Q: What does DFT-r2SCAN give for Ti2NbO3 [P4/mmm, tetragonal]?
A: The net spin moment is 0.0 μ_B/atom.

Q: What does r2SCAN+rVV10 give for TlScSe2 [R-3m]?
A: The net spin moment is 0.0 μ_B/atom.